Formula  Case  Functional  Remark  Result
monoclinic (P21/c) ZrO2 with Al on 6.25% and Gd on 6.25% of cation sites and compensating vacancies on 3.12% of O sites  stress-free, one quasi-random Zr28Al2Gd2O62 cell  r2SCAN+rVV10  -  one third of the trace of the static dielectric tensor at fixed strain 19.7; smallest principal value of ε_r^S (static) 17.3; intermediate principal clamped static permittivity ε^S 20.3; highest principal static relative permittivity at constant strain 21.4
polar o-Hf0.5Zr0.5O2 with 6.25% of the cations replaced by Gd and 1.56% of the O sites left vacant as compensation  (001) film at +2% biaxial strain, one quasi-random Hf15Zr15Gd2O63 cell  DFT-LDA  not checked against measurements  one third of the trace of the static dielectric tensor at fixed strain 24.9; κ along the surface normal of the film (static, fixed strain) 25.6; ε_∞ (mean) 5.26; κ along the long axis a (static, fixed strain) 21.5; static dielectric tensor component ε_22 at constant strain 27.7; static dielectric tensor component ε_33 at fixed strain, with 3 along the polar axis c 25.6
polar o-HfO2 with 12.5% of the cations replaced by Gd and 3.12% of the O sites left vacant as compensation  (001) film at +2% biaxial strain, one quasi-random Hf28Gd4O62 cell  r2SCAN+rVV10  not checked against measurements  one third of the trace of the static dielectric tensor at fixed strain 24.3; κ along the surface normal of the film (static, fixed strain) 27.0; ε_∞ (mean) 4.60; κ along the long axis a (static, fixed strain) 20.5; static dielectric tensor component ε_22 at constant strain 25.5; static dielectric tensor component ε_33 at fixed strain, with 3 along the polar axis c 27.0
t-Hf0.5Zr0.5O2:Sc (P42/nmc) with 6.25% Sc on the cation sublattice and 1.56% charge-compensating V_O on the O sublattice  clamped to the polar phase's (111) plane at +3% biaxial strain, in its own lowest orientation, one quasi-random Hf15Zr15Sc2O63 cell  r²SCAN  the same calculation in r2SCAN+rVV10 missed its lab check; the tetragonal cell is distorted, and is tetragonal only on average  one third of the trace of the static dielectric tensor at fixed strain 26.9; static κ normal to the film at fixed strain, fourfold axis about 55° off the film normal 23.2; smallest principal value of ε_r^S (static) 18.7; intermediate principal clamped static permittivity ε^S 25.7; highest principal static relative permittivity at constant strain 36.2
Pca2_1 Hf0.5Zr0.5O2:(Al,Ge) with 6.25% Al and 3.12% Ge on the cation sublattice and 1.56% charge-compensating V_O on the O sublattice  stress-free, one quasi-random Zr15Hf14Al2GeO63 cell  r2SCAN+rVV10  -  one third of the trace of the static dielectric tensor at fixed strain 27.2; κ along the long axis a (static, fixed strain) 19.6; static dielectric tensor component ε_22 at constant strain 26.6; static dielectric tensor component ε_33 at fixed strain, with 3 along the polar axis c 35.4
Ruddlesden-Popper Sr2TiO4 with Ti-site Sn substitution (x = 1/4 per formula unit)  stress-free, space group P4/m, the ideal Ruddlesden-Popper cell's axes a ≤ b, single domain at 0 K and fixed strain  r2SCAN+rVV10 with PBEsol's Born charges and ε∞  this method missed its lab check  ⟨ε_s⟩ 56.5; static dielectric constant along a 75.9; static dielectric constant along b 75.9; zero-frequency relative permittivity for E ∥ c 17.6
HfO2 (polar orthorhombic, No. 29) doped with Lu and Ta on 6.25% and 6.25% of the cation sites respectively  stress-free, one quasi-random Hf28Lu2Ta2O64 cell  GGA-PBEsol  -  one third of the trace of the static dielectric tensor at fixed strain 22.7; κ along the long axis a (static, fixed strain) 20.4; static dielectric tensor component ε_22 at constant strain 25.3; static dielectric tensor component ε_33 at fixed strain, with 3 along the polar axis c 22.5
Pca2_1 Hf0.5Zr0.5O2:(Y,Ge) with 6.25% Y and 3.12% Ge on the cation sublattice and 1.56% charge-compensating V_O on the O sublattice  stress-free, one quasi-random Zr15Hf14Y2GeO63 cell  r²SCAN  -  one third of the trace of the static dielectric tensor at fixed strain 24.5; κ along the long axis a (static, fixed strain) 20.7; static dielectric tensor component ε_22 at constant strain 25.8; static dielectric tensor component ε_33 at fixed strain, with 3 along the polar axis c 27.1
rs-MgO (16-f.u. supercell, 1 Mg replaced with Sr)  stress-free, space group Im-3m, pseudocubic axes a ≤ b ≤ c, single domain at 0 K and fixed strain  DFT-LDA  the same calculation in r2SCAN+rVV10 missed its lab check; r2SCAN+rVV10 misses the rise in permittivity seen in real (Be,Mg)O films  ⟨ε_s⟩ 12.1; static dielectric constant along a 12.1; static dielectric constant along b 12.1; zero-frequency relative permittivity for E ∥ c 12.1
P21/c monoclinic phase of Hf0.5Zr0.5O2 with Ti dopants occupying 12.5% of cation sites  stress-free, one quasi-random Hf14Zr14Ti4O64 cell  DFT-LDA  -  one third of the trace of the static dielectric tensor at fixed strain 20.6; smallest principal value of ε_r^S (static) 16.1; intermediate principal clamped static permittivity ε^S 21.8; highest principal static relative permittivity at constant strain 23.9
tetragonal HfO2 (P42/nmc) whose cation sites are 3.12% La and 3.12% Sc and whose O sites are 1.56% vacant for charge compensation  stress-free, one quasi-random Hf30LaScO63 cell  HSE  the same calculation in r2SCAN+rVV10 missed its lab check; the tetragonal cell is distorted, and is tetragonal only on average  one third of the trace of the static dielectric tensor at fixed strain 30.3; smallest principal value of ε_r^S (static) 23.6; intermediate principal clamped static permittivity ε^S 31.1; highest principal static relative permittivity at constant strain 36.3
polar orthorhombic (Pca21) Hf0.5Zr0.5O2 with Pb on 3.12% of the cation sites and compensating vacancies on 1.56% of the O sites  stress-free, one quasi-random Zr16Hf15PbO63 cell  r2SCAN+rVV10  -  one third of the trace of the static dielectric tensor at fixed strain 23.5; κ along the long axis a (static, fixed strain) 20.8; static dielectric tensor component ε_22 at constant strain 24.6; static dielectric tensor component ε_33 at fixed strain, with 3 along the polar axis c 25.1
tetragonal (P42/nmc) Hf0.5Zr0.5O2 with Si on 3.12% of the cation sites and uncompensated vacancies on 3.12% of the O sites  stress-free, one quasi-random Zr16Hf15SiO62 cell  r²SCAN  the same calculation in r2SCAN+rVV10 missed its lab check; the tetragonal cell is distorted, and is tetragonal only on average  one third of the trace of the static dielectric tensor at fixed strain 34.7; smallest principal value of ε_r^S (static) 19.5; intermediate principal clamped static permittivity ε^S 39.4; highest principal static relative permittivity at constant strain 45.1
polar o-HfO2 with 3.12% of the cations replaced by Ca and 1.56% of the O sites left vacant as compensation  (001) film at -2% biaxial strain, one quasi-random Hf31CaO63 cell  r²SCAN  not checked against measurements  one third of the trace of the static dielectric tensor at fixed strain 20.0; κ along the surface normal of the film (static, fixed strain) 21.4; ε_∞ (mean) 4.66; κ along the long axis a (static, fixed strain) 17.8; static dielectric tensor component ε_22 at constant strain 20.6; static dielectric tensor component ε_33 at fixed strain, with 3 along the polar axis c 21.4
Hf0.25Zr0.75O2 in the polar orthorhombic Pca2_1 phase  stress-free, one quasi-random Zr24Hf8O64 cell  GGA-PBEsol  -  one third of the trace of the static dielectric tensor at fixed strain 25.3; κ along the long axis a (static, fixed strain) 22.0; static dielectric tensor component ε_22 at constant strain 27.9; static dielectric tensor component ε_33 at fixed strain, with 3 along the polar axis c 26.0
tetragonal (P42/nmc) HfO2 with La on 6.25% of the cation sites, Ce on 3.12% of the cation sites and compensating vacancies on 1.56% of the O sites  stress-free, one quasi-random Hf29La2CeO63 cell  DFT-LDA  the same calculation in r2SCAN+rVV10 missed its lab check; the tetragonal cell is distorted, and is tetragonal only on average  one third of the trace of the static dielectric tensor at fixed strain 27.4; smallest principal value of ε_r^S (static) 24.5; intermediate principal clamped static permittivity ε^S 27.2; highest principal static relative permittivity at constant strain 30.6
4-formula-unit SrTiO3 perovskite supercell with 1 La substituted for Sr and 1 Al for Ti  lowest arrangement found, (001) film clamped to the lattice of SrMoO3, space group P1, pseudocubic axes a ≤ b, single domain at 0 K and fixed strain  DFT-LDA  the same calculation in r2SCAN+rVV10 missed its lab check; for one orientation of the dopants; the cell is polar, so this may be a frozen ferroelectric's response; omits the quantum motion that keeps real SrTiO3 non-polar  ⟨ε_s⟩ 115; zero-frequency dielectric constant for E ⊥ film plane 46.8; static dielectric constant along a 147; static dielectric constant along b 152; zero-frequency relative permittivity for E ∥ c 46.8
monoclinic (P21/c) Hf0.5Zr0.5O2 with Ce on 12.5% of the cation sites  clamped to the polar phase's (001) plane at -2% biaxial strain, in its own lowest orientation, one quasi-random Hf14Zr14Ce4O64 cell  GGA-PBEsol  not checked against measurements; the monoclinic phase is strongly distorted  one third of the trace of the static dielectric tensor at fixed strain 21.5; static permittivity normal to the film at fixed strain, with its long axis along the film's normal and its twofold axis in the film's plane 19.5; ε_∞ (mean) 5.43; smallest principal value of ε_r^S (static) 19.3; intermediate principal clamped static permittivity ε^S 20.1; highest principal static relative permittivity at constant strain 24.9
ZrO2 (polar orthorhombic, No. 29) doped with Mg and Mo on 3.12% and 3.12% of the cation sites respectively  stress-free, one quasi-random Zr30MgMoO64 cell  r²SCAN  -  one third of the trace of the static dielectric tensor at fixed strain 28.2; κ along the long axis a (static, fixed strain) 22.6; static dielectric tensor component ε_22 at constant strain 29.8; static dielectric tensor component ε_33 at fixed strain, with 3 along the polar axis c 32.1
anatase TiO2 with 1 Ga for Ti and 1 interstitial Li in 8 formula units  lowest arrangement found, stress-free, space group P222, the ideal anatase cell's axes a ≤ b, single domain at 0 K and fixed strain  GGA-PBEsol  the same calculation in r2SCAN+rVV10 missed its lab check  ⟨ε_s⟩ 70.9; static dielectric constant along a 91.3; static dielectric constant along b 91.3; zero-frequency relative permittivity for E ∥ c 30.0
Hf0.5Zr0.5O2 (polar orthorhombic, No. 29) doped with Al and Ta on 6.25% and 6.25% of the cation sites respectively  stress-free, one quasi-random Hf14Zr14Al2Ta2O64 cell  GGA-PBEsol  -  one third of the trace of the static dielectric tensor at fixed strain 24.8; κ along the long axis a (static, fixed strain) 20.9; static dielectric tensor component ε_22 at constant strain 27.3; static dielectric tensor component ε_33 at fixed strain, with 3 along the polar axis c 26.3
polar orthorhombic (Pca21) HfO2 with Sr on 6.25% of the cation sites and compensating vacancies on 3.12% of the O sites, with the dopants filling adjacent cation planes in turn, normal to the polar phase's b axis  stress-free, Hf30Sr2O62 cell  GGA-PBEsol  -  one third of the trace of the static dielectric tensor at fixed strain 22.7; κ along the long axis a (static, fixed strain) 21.2; static dielectric tensor component ε_22 at constant strain 23.3; static dielectric tensor component ε_33 at fixed strain, with 3 along the polar axis c 23.6
vacancy-compensated Yb-doped ZrO2 (monoclinic, P21/c) with 12.5% Yb on cation sites and 3.12% vacancies on O sites  stress-free, one quasi-random Zr28Yb4O62 cell  r²SCAN  -  one third of the trace of the static dielectric tensor at fixed strain 19.2; smallest principal value of ε_r^S (static) 16.3; intermediate principal clamped static permittivity ε^S 20.3; highest principal static relative permittivity at constant strain 20.9
monoclinic HfO2 (P21/c) alloyed with Al and Ta at 3.12% and 3.12% of the metal sites, respectively  stress-free, one quasi-random Hf30AlTaO64 cell  r2SCAN+rVV10  -  one third of the trace of the static dielectric tensor at fixed strain 17.7; smallest principal value of ε_r^S (static) 14.5; intermediate principal clamped static permittivity ε^S 18.4; highest principal static relative permittivity at constant strain 20.0